the gas-phase reaction AlH2(NEt2) → AlH3 + EtN=CHMe by PBE0-D3(BJ) (remark: not checked against measurements) -> heat of reaction at 298 K (ΔH, negative if exothermic) 174.4 kJ mol⁻¹, reaction entropy at 298 K and 1 bar 163 J/(mol K)
gas-phase reaction SiH2Cl2 + HF → SiHFCl2 + H2 by CCSD(T)//PBE0-D3(BJ) -> heat of reaction at 298 K (ΔH, negative if exothermic) -131.6 kJ mol⁻¹
gas-phase reaction CH3CHNC(CH3)NC(CH2)CH3 → CH3CHNCNC(CH2)CH3 + CH3 by r²SCAN-D4//PBE0-D3(BJ) (remark: not checked against measurements) -> ΔH_rxn at 298 K 285.5 kJ mol⁻¹
gas-phase reaction Al(C2H5)F2 → AlF2 + C2H5 by ωB97M(2)//PBE0-D3(BJ) (remark: not checked against measurements) -> ΔH_rxn at 298 K 330.2 kJ mol⁻¹
the gas-phase reaction Al(Me-amd)I2 → AlI2 + Me-amd, Me-amd: N,N'-dimethylacetamidinate by PBE0-D3(BJ) (remark: not checked against measurements) -> ΔH_rxn at 298 K 480.1 kJ mol⁻¹, reaction entropy at 298 K and 1 bar 188 J/(mol K)
gas-phase reaction ReO3Me + HF → ReO3F + CH4 by CCSD(T)//PBE0-D3(BJ) (remark: not checked against measurements) -> heat of reaction at 298 K (ΔH, negative if exothermic) -54.4 kJ mol⁻¹
gas-phase reaction Sr(OiPr)2 → Sr(OH)(OiPr) + propene by r²SCAN-D4//PBE0-D3(BJ) (remark: not checked against measurements) -> heat of reaction at 298 K (ΔH, negative if exothermic) 66.7 kJ mol⁻¹
gas-phase formation of MoO2(C2H5)Cl and Al(C2H5)2Cl from MoO2Cl2 and Al(C2H5)3 via ligand exchange by PBE0-D3(BJ)//ωB97X-D3(BJ) (remark: not checked against measurements) -> heat of reaction ΔH at 298 K -66.4 kJ mol⁻¹
gas-phase reaction Nb(NtBu)(NEt2)3 + H2 → Nb(NtBu)H(NEt2)2 + HNEt2 by ωB97M(2)//PBE0-D3(BJ) (remark: not checked against measurements) -> heat of reaction at 298 K (ΔH, negative if exothermic) 76.1 kJ mol⁻¹
gas-phase reaction Al(CH3CH(CH3)O)(CH3)2 + cyclo[OSiH2OSiH2OSiH2OSiH2] → Al(OSiH2OSiH2OSiH2OSiH2OCH(CH3)2)(CH3)2, second reactant: a molecular model of a siloxane ring of four Si; surface modeled: silica by PW6B95-D3(BJ)//ωB97X-D3(BJ) (remark: not checked against measurements; the new group bends back onto the metal, which a surface may not allow; the bond is only partly broken in the product) -> heat of reaction ΔH at 298 K -113.0 kJ mol⁻¹
gas-phase reaction In(NiPr2)3 → InH(NiPr2)2 + iPrN=CMe2 by ωB97M(2)//PBE0-D3(BJ) (remark: not checked against measurements) -> heat of reaction at 298 K (ΔH, negative if exothermic) 66.5 kJ mol⁻¹
gas-phase reaction NiCl2 + SiH4 → NiHCl + SiH3Cl by r²SCAN-D4//PBE0-D3(BJ) (remark: not checked against measurements; the program warned about an electronic state) -> heat of reaction at 298 K (ΔH, negative if exothermic) 72.9 kJ mol⁻¹
gas-phase reaction HCl + cyclo[OSiH2OSiH2] → HOSiH2OSiH2Cl, second reactant: a molecular model of a siloxane ring of two Si; surface modeled: silica by ωB97M-V//ωB97X-D3(BJ) (remark: not checked against measurements) -> heat of reaction ΔH at 298 K -118.7 kJ mol⁻¹, ΔG_rxn (100 °C, 1 bar) -81.6 kJ mol⁻¹, ΔG_rxn (200 °C, 1 bar) -70.7 kJ mol⁻¹, ΔG_rxn (300 °C, 1 bar) -59.7 kJ mol⁻¹, ΔG_rxn (400 °C, 1 bar) -48.8 kJ mol⁻¹
the gas-phase reaction Rh(C2H4)2Cp → Rh(C2H4)2 + Cp by ωB97M-V//PBE0-D3(BJ) (remark: not checked against measurements; unsure, as CCSD(T) disagrees) -> ΔH_rxn at 298 K 328.4 kJ mol⁻¹
gas-phase reaction between MoOCl3 and atomic H yielding MoOCl2 and HCl by abstraction by CCSD(T)//ωB97X-D3(BJ) (remark: the same calculation in ωB97M-V missed its lab check on transition metals' reaction enthalpies) -> heat of reaction ΔH at 298 K -113.2 kJ mol⁻¹
gas-phase reaction WO2Cl2 → WOCl2 + O by rev-vdW-DF2//PBE0-D3(BJ) (remark: not checked against measurements; a ground state's spin is unsure) -> ΔH_rxn at 298 K 742.7 kJ mol⁻¹